| compound | symmetry | system | method | remark | result |
|---|---|---|---|---|---|
| sinoite (Si2N2O) | - | silicon-site vacancy (V_{Si}), charge +1, spin 1/2, about C1 symmetry, nucleus: N with 3 Si at 1.72 to 1.74 Å, 2.48 Å from the atom with the most spin | HSE06 | the state is in doubt | net p spin on the atom (in its PAW sphere) 0.132 electrons |
| gas-phase CBrI3 fragmenting into CI3 and atomic bromine | - | - | r²SCAN-D4//ωB97X-D3(BJ) | not checked against measurements | bond dissociation energy at 0 K 1.98 eV |
| amorphous In-Ga-Zn oxide (In:Ga:Zn = 3:1:2) | - | O atom (bonded to 1 In, 2 Ga and 1 Zn; 2.96 Å from the defect) at interstitial H (charge +1; as a hydroxyl; nearest metals Zn at 2.3 Å, Zn at 2.3 Å, Zn at 2.5 Å, In at 2.6 Å and In at 2.7 Å) | HSE06 on r²SCAN geometries | such values missed their lab check; a learned potential made the glass | quadrupole coupling C_Q of ¹⁷O 1.85 MHz |
| the aqueous cleavage of the Si-N bond of Si(NH2)3-NHCH3 (a cluster model of SiCN) by water (helped by H3PO4) | - | 3 further explicit waters, etchant at 1 mol/L, associative path | ωB97M-V/C-PCM//B3LYP-D4 | this method missed its lab check; probably overstates the barrier, as another protonated group would leave first; another path, with a much lower barrier, may be taken instead; ωB97M-V's Si-N barriers are far below those from measured etch rates | Gibbs energy barrier at 25 °C (largest rise from the reactants or any minimum reached first) 37.9 kJ/mol; log10 of the Eyring rate per bond in s⁻¹ (25 °C, 1 mol/L of etchant) 6.1 |
| OsLaSi3 | I4mm, No. 107 | relaxed using the r2SCAN functional | r²SCAN+SOC + Boltzmann transport with a constant mean free path | the same calculation in r2SCAN missed its lab check | apparent carrier density from the size of the mean Hall coefficient at 295 K 4.19 ×10²² cm⁻³; Hall mobility at 295 K per nm of mean free path 0.829 cm²/(V s) |
| GaS monolayer, free-standing, with one top-side S point vacancy and one Mg atom | - | transition state for permeation through the layer | r²SCAN+rVV10 | - | deformation energy of the sheet 4.19 eV |
| a-GaZnO (Ga:Zn = 5:1) | - | O atom (neighbours Ga at 1.86 Å (which has 3 O), Ga at 1.88 Å (4 O), Zn at 1.97 Å (4 O); 2.98 Å from the defect) at an O vacancy (charge +1; the missing O was bonded to 2 Ga and 1 Zn; nearest metals Ga at 1.5 Å, Zn at 2.3 Å, Ga at 2.4 Å, Ga at 3.0 Å and Zn at 3.5 Å) | HSE06 on r²SCAN geometries | not checked against measurements; a learned potential made the glass; this form is never the stable one in HSE06 | isotropic ¹⁷O hyperfine coupling -55.3 MHz; principal ¹⁷O hyperfine value (smallest in size) -46.8 MHz; principal ¹⁷O hyperfine value (middle in size) -47.4 MHz; principal ¹⁷O hyperfine value (largest in size) -71.7 MHz |
| amorphous Al2O3 with 7.2 F per nm² | - | N atom (bonded to 2 C, and to Al of the surface) of intact adsorbed pyridine, coverage 0.90 per nm² | r²SCAN+rVV10 | one small patch, and a learned potential made the glass; the surface is metastable, as it has a lower form | shortest bond length N-C 1.34 Å; longest bond length N-C 1.35 Å; bond length N-Al (to the surface) 1.99 Å; height above the adsorbate-free surface's top heavy atom 0.2 Å |
| amorphous In-Ga-Zn oxide (In:Ga:Zn = 2:1:2) | - | O atom (bonded to 2 In and 1 Zn; 1.58 Å from the defect) at interstitial H (charge +1; as a hydroxyl; nearest metals In at 2.5 Å, In at 2.7 Å, In at 2.8 Å, Zn at 2.8 Å and In at 2.9 Å) | r2SCAN | such values missed their lab check; a learned potential made the glass; includes a lasting rearrangement of the glass; the sign means little, as η is near 1 | quadrupole coupling C_Q of ¹⁷O 4.61 MHz; field-gradient asymmetry η 0.95 |
| gas-phase ligand-exchange reaction Pt(CH2CHCH2)2 + SiH2Cl2 → Pt(CH2CHCH2)Cl + SiH2ClCH2CHCH2 | - | - | ωB97M-V//ωB97X-D3(BJ) | - | Eckart tunneling factor at the highest transition state (100 °C) 1; Eckart tunneling factor at the highest transition state (200 °C) 1; Eckart tunneling factor at the highest transition state (300 °C) 1; Eckart tunneling factor at the highest transition state (400 °C) 1 |
| bare W(110) | - | HfCl4 adsorbed on a full inhibitor layer of acetic acid (bound by AcOH → C2H3O2* + ½ H2; 7.4 per nm²), 1.48 nm² cell | transition-state theory on r²SCAN+rVV10 | not checked against measurements; with estimated vibrations | Arrhenius activation energy of molecular desorption (250 °C) 0.97 eV; log10 of the prefactor of molecular desorption in s⁻¹ (250 °C) 18.3; log10 of the rate constant of molecular desorption in s⁻¹ (150 °C) 6.8; log10 of the rate constant of molecular desorption in s⁻¹ (250 °C) 9.0; log10 of the rate constant of molecular desorption in s⁻¹ (350 °C) 10.5 |
| layer of adsorbed F atoms on Ni/Si-terminated NiSi(010) (lattice parameters b < a < c) | - | A = 1.16 nm² | r²SCAN+rVV10//rev-vdW-DF2 | not checked against measurements; the surface itself rearranges; at best metastable in rev-vdW-DF2; may be far too high, as forms that rebuild the surface were set aside | mean formation energy per adsorbate (13.9 per nm², against F2(g)) -3.97 eV; mean formation energy per adsorbate (14.7 per nm², against F2(g)) -3.85 eV |
| the aqueous cleavage of the Ga-N bond of Ga(OH)2(H2O)-NHGa(OH)2(H2O) (a cluster model of GaN) by water (helped by NH3) | - | 3 further explicit waters, etchant at 1 mol/L, hydrolysis | LC-ωPBE-D3(BJ)/SMD//B3LYP-D4 | this method missed its lab check; the metal has fewer neighbors than in many solids, so may react far more easily than its film; the metal may hold too few waters; ωB97M-V's barriers on metals are below measured ones; forms with a further bridge, which can be much lower, were left out | Gibbs energy barrier at 25 °C (largest rise from the reactants or any minimum reached first) 70.2 kJ/mol; log10 of the Eyring rate per bond in s⁻¹ (25 °C, 1 mol/L of etchant) 0.5 |
| bare Ru(0001) | - | surface Ru atom (bonded to 2 H and 9 Ru; level with the adsorbate-free surface's top heavy atom; one of 2 alike) beside reacted trisilylamine (split into H6NSi3 (on Ru) and 3 × H (on Ru)), coverage 0.99 per nm² | PBEsol ΔSCF on r²SCAN+rVV10 geometries | its lab check passed, but had no case like this; other products may be lower | core-level Ru 3d5/2 binding energy (from the Fermi level, calibrated to one measured line) 279.73 eV; core-level Ru 3d5/2 binding-energy shift (relative to the substrate's own line) -0.26 eV |
| OH-terminated amorphous SiO2 (4.1 OH nm⁻²) | - | C atom (in C2H5Al; bonded to 3 H and C) of the adsorbed product of the step O-H* + O-AlEt2* → (O)2AlEt* + C2H6 (earlier: AlEt3 monomer binds at O-H and loses Et as C2H6), adsorbed at an areal density of 0.69/nm² | HSE06 ΔSCF on r²SCAN+rVV10 geometries | not checked against measurements; one small patch, and a learned potential made the glass; the surface is metastable, as it has a lower form; the product may have lower forms | core-level C 1s binding-energy shift (relative to C bonded to 3 H and C in gaseous AlEt3) 0.21 eV |
| an isolated pair of neutral Be and Sb atoms | - | lowest electronic state found, classical scattering by the repulsive part of the potential, by centre-of-mass energy | scalar-relativistic Hartree-Fock | not checked against measurements | momentum-transfer cross section (at 100 eV) 2.57 Å²; momentum-transfer cross section (at 300 eV) 1.38 Å²; momentum-transfer cross section (at 1000 eV) 0.606 Å²; momentum-transfer cross section (at 3000 eV) 0.249 Å² |
| Ni2SbTe2 | P63/mmc | r2SCAN structure | r²SCAN+SOC | without dispersion, so weakly bound layers or chains may lie too far apart | product ρλ of resistivity and mean free path (constant mean free path, along a) 17.1 ×10⁻¹⁶ Ω m²; product ρλ of resistivity and mean free path (constant mean free path, along c) 70.9 ×10⁻¹⁶ Ω m²; product ρλ of resistivity and mean free path (constant mean free path, from the conductivity's mean over directions) 22.9 ×10⁻¹⁶ Ω m² |
| 4H-SiC | - | sulfur incorporated on the silicon sublattice (S_{Si}), 4H polytype, charge +2, on the Si site with 4 C at 1.88 to 1.89 Å, atom: C with 1 S at 1.80 Å and 3 Si at 1.95 to 1.96 Å, 1.8 Å from the defect | PBEsol ΔSCF on r²SCAN geometries | such values missed their lab check | core-level C 1s binding-energy shift (relative to the same site in the perfect crystal) 2.20 eV; core-level C 1s binding-energy shift (relative to the mean over C's sites in the perfect crystal) 2.17 eV |
| additional Mo atom in carbon-doped oxide (SiCOH) with one methyl per Si atom | - | net charge 0, mean of per-cell minimum-energy sites | r2SCAN | not checked against measurements; the glass is a bond-switching model | solution energy (against bulk Mo) 4.63 eV; solution energy (against a free Mo atom) -0.98 eV |
| clean (111) facet of Cu | - | reaction [C5H7O2]* + Hf(NEtMe)4 → NEtMe* + [C5H7O2]Hf(NEtMe)3* (Hf(NEtMe)4 = tetrakis(ethylmethylamido)hafnium) at a full inhibitor layer of acetylacetone (enol) (bound by Hacac → C5H7O2* + ½ H2; 2.7 per nm²), less one molecule per cell,, 1.48 nm² periodic slab, gas held at 10 Pa | transition-state theory on rev-vdW-DF2//r²SCAN+rVV10 | not checked against measurements; a product has no bond to the surface, and might desorb; from a constrained structure, not a true saddle; with estimated vibrations | log10 of the reverse rate constant in s⁻¹ (250 °C) 2.3 |
| the gas-phase dissociative electron attachment e⁻ + HCOOH → HCO + OH⁻ | - | parent molecule: formic acid | r²SCAN-D4//ωB97X-D3(BJ) | not checked against measurements | thermochemical threshold energy at 0 K 2.93 eV |
| low-density a-InGaZnO4 model with ρ = 5.53 g·cm⁻³ | - | Ga atom (bonded to 4 O at 1.80 to 1.90 Å), melt-quench model no. 4, without defects | LAK on r²SCAN geometries | such values missed their lab check; a learned potential made the glass | quadrupole coupling C_Q of ⁷¹Ga -15.4 MHz |
| Si(100)-(2×1), with one Cl on each dimer atom | - | MoO2Cl2 adsorbed, 1.18 nm² cell | r²SCAN+rVV10 | - | change in the cell's dipole moment on adsorption (positive if its positive end points outward) -0.21 e Å; zero-point correction to the adsorption energy 0.01 eV; harmonic entropy of adsorption (250 °C, 1 bar) -157 J/(mol K) |
| the reaction CH3CCHC(CH3)O* → CH3CCHCCH3* + O* on Co/Si-terminated CoSi(100) | - | - | RPBE//rev-vdW-DF2 | not checked against measurements | reaction energy (each species adsorbed separately) -0.04 eV |
| AlN(0001) fully covered by NH2 and NH3 in a 3:1 ratio, one per top Al site | - | tetrakis(ethylmethylamido)hafnium adsorbed, 1.00 nm² periodic slab, gas held at 10 Pa | transition-state theory on HSE06-D3(BJ)//r²SCAN+rVV10 | not checked against measurements; crowded by its periodic images; the polar slab has an unscreened field | log10 of the equilibrium fractional coverage by the intact molecule, ignoring reactions (250 °C) -6.8 |
| Al(CH3)Cl2 on the (111) surface of rhodium | - | - | r²SCAN+rVV10//rev-vdW-DF2 | the same calculation in rev-vdW-DF2 missed its lab check on binding energies; the slab's lower magnetic state isn't used | harmonic free energy of adsorption at 10 Pa (200 °C) -1.14 eV; harmonic free energy of adsorption at 10 Pa (300 °C) -0.88 eV; harmonic free energy of adsorption at 10 Pa (400 °C) -0.62 eV |
| gas-phase dissociative ionization e⁻ + Al(OMe) → Al⁺ + OCH3 + 2 e⁻ | - | - | CCSD(T)//ωB97X-D3(BJ) | not checked against measurements | thermochemical threshold energy at 0 K 11.06 eV |
| amorphous In-Ga-Zn oxide (In:Ga:Zn = 2:1:1) | - | In atom (bonded to 6 O; 2.99 Å from the defect) at interstitial H (charge -1; as a hydroxyl; nearest metals In at 2.5 Å, In at 2.7 Å, Zn at 2.7 Å, In at 2.8 Å and Ga at 3.0 Å) | LAK on r²SCAN geometries | such values missed their lab check, which had only other elements; a learned potential made the glass; metals trap two of the electrons, and in HSE06 such forms are almost never as stable as charge +1; includes a lasting rearrangement of the glass | quadrupole coupling C_Q of ¹¹⁵In 94 MHz |
| β-Si3N4(0001) surface terminated with 6.0 NH2 and 6.0 NH per nm² | - | band of the rock of CH3 bonded to Si (mixed with the antisymmetric Si-C stretch of CH3 bonded to Si; the 2nd highest in wavenumber of 3 such; 2 modes per cell) at the reacting site after the step N-H* + SiMe2(NMe2)2 → N-SiMe2(NMe2)* + HNMe2, simulation cell of 1.5 nm² | r²SCAN+rVV10 | such values missed their lab check in r2SCAN+rVV10; the product may have lower forms | harmonic wavenumber (intensity-weighted mean) 781 cm-1; harmonic wavenumber with D in place of H 692 cm-1 |
| InGaZnO4 (R3m) with Nb on 6.25% of the Zn sites (7.7×10²⁰ cm⁻³) | - | crystal with Ga and Zn in separate layers, periodic array of neutral dopants, at the undoped r2SCAN lattice, no spin-orbit coupling | TASK on r²SCAN geometries | not checked against measurements; dopant states pin the Fermi level, so the carrier count is an estimate | magnetic moment per dopant 1.81 μB; magnetic moment on Nb 1.40 μB; magnetic moment on Nb's neighbors -0.05 μB |
| amorphous HfO2 surface with an OH density of 6.7 nm⁻² | - | butanethiol adsorbed, supercell area of 1.19 nm² | transition-state theory on rev-vdW-DF2//r²SCAN+rVV10 | not checked against measurements; one patch of a glass that a learned potential made | Arrhenius activation energy of molecular desorption (250 °C) 0.83 eV; log10 of the rate constant of molecular desorption in s⁻¹ (150 °C) 7.9; log10 of the rate constant of molecular desorption in s⁻¹ (250 °C) 9.8; log10 of the rate constant of molecular desorption in s⁻¹ (350 °C) 11.1; log10 of the rate constant of molecular desorption in s⁻¹ (450 °C) 12.0 |
| an O vacancy near the interface of amorphous Al2O3 on amorphous InGaZn4O7 | - | 2.1 Å into the amorphous Al2O3 from interface 2, total charge +2, reaction: H in the O vacancy + H on a nearby anion → the vacancy + H2 | r²SCAN + transition-state theory with a kT/h prefactor | one path at one site in one model; not checked against measurements | log10 of the zero-point-corrected forward rate per second (at 125 °C) -3.4; log10 of the zero-point-corrected forward rate per second (at 400 °C) 3.5 |